DFT results

With DFT (r2SCAN), we obtain for V5Fe10Ga4Si [I4/m] a magnetic moment per atom of 0.00 μB/atom.

With DFT (r2SCAN), we obtain for SrCoMnN2 [C2] a magnetic moment per atom of 0.00 μB/atom.

Calculations on Co4RhGa8 [P4/mmm] with DFT (r2SCAN) yield a magnetic moment per atom of 0.00 μB/atom.

With r2SCAN+rVV10, we obtain for Ag2PbCdTe4 [I-4] a magnetic moment per atom of 0.00 μB/atom.

Calculations on Ti3CrC [Cmcm] with DFT (r2SCAN) yield a magnetic moment per atom of 0.00 μB/atom.

Calculations on NbWO4 [P-1] with DFT (r2SCAN) yield a magnetic moment per atom of 0.00 μB/atom.

With r2SCAN+rVV10, we obtain for Ga3Bi5 [P-3m1] a magnetic moment per atom of 0.00 μB/atom.

With r2SCAN+rVV10, we obtain for YPSe3 [Pnma] a magnetic moment per atom of 0.00 μB/atom.

With r2SCAN+rVV10, we obtain for BeAl2TeSe3 [P1] a magnetic moment per atom of 0.00 μB/atom.

Calculations on NaAgO2 [P21/c] with DFT (r2SCAN) yield a magnetic moment per atom of 0.00 μB/atom.

Calculations on Cd4TlBiAs4 [P2/m] with r2SCAN+rVV10 yield a magnetic moment per atom of 0.00 μB/atom.

With DFT (r2SCAN), we obtain for TiSnSi [P21/m] a magnetic moment per atom of 0.00 μB/atom.

With DFT (r2SCAN), we obtain for Zr3CoC [Cmcm] (remark: the magnetic order is undecided) a magnetic moment per atom of 0.00 μB/atom.

Calculations on CeYH4 [P4/mmm] with DFT (r2SCAN) (remark: the magnetic order is undecided) yield a magnetic moment per atom of 0.20 μB/atom.

With DFT (r2SCAN), we obtain for CaMgGe2 [Cmcm] a magnetic moment per atom of 0.00 μB/atom.

Calculations on YIrS3 [Pnma] with DFT (r2SCAN) yield a magnetic moment per atom of 0.00 μB/atom.

With DFT (r2SCAN), we obtain for Sc2MoN4 [Imma] a magnetic moment per atom of 0.00 μB/atom.

With r2SCAN+rVV10, we obtain for CaBr2F8 [I422] a magnetic moment per atom of 0.00 μB/atom.

With DFT (r2SCAN), we obtain for RaAg2Au4 [P-1] a magnetic moment per atom of 0.00 μB/atom.

Calculations on Sc2MnFeRu2 [Ama2] with DFT (r2SCAN) yield a magnetic moment per atom of 0.00 μB/atom.

Calculations on Co6InN3 [Pmmm] with DFT (r2SCAN) yield a magnetic moment per atom of 0.23 μB/atom.

Calculations on Sr2PbSn [Amm2] with DFT (r2SCAN) yield a magnetic moment per atom of 0.00 μB/atom.

Calculations on YCoIn2 [Imma] with DFT (r2SCAN) (remark: the magnetic order is undecided) yield a magnetic moment per atom of 0.00 μB/atom.

Calculations on PtCd [P4/mmm] with DFT (r2SCAN) yield a magnetic moment per atom of 0.00 μB/atom.

With DFT (r2SCAN), we obtain for KAg(NO3)F [P212121] a magnetic moment per atom of 0.00 μB/atom.

Calculations on CuVF4 [P1] with r2SCAN+U yield a magnetic moment per atom of 0.28 μB/atom.

Calculations on VRu3Si2 [P-3m1] with DFT (r2SCAN) (remark: the magnetic order is undecided) yield a magnetic moment per atom of 0.17 μB/atom.

With r2SCAN+rVV10, we obtain for IrSbTe4 [P63/mmc] a magnetic moment per atom of 0.00 μB/atom.

Calculations on WO2 [Pmna] with r2SCAN+U yield a magnetic moment per atom of 0.00 μB/atom.

Calculations on InPaO4 [P4122] with DFT (r2SCAN) yield a magnetic moment per atom of 0.00 μB/atom.

Calculations on RhIn2 [Fm-3m] with DFT (r2SCAN) yield a magnetic moment per atom of 0.00 μB/atom.

With rev-vdW-DF2, we obtain for NO2 (nitrogen(IV) oxide) [P21/m] a magnetic moment per atom of 0.00 μB/atom.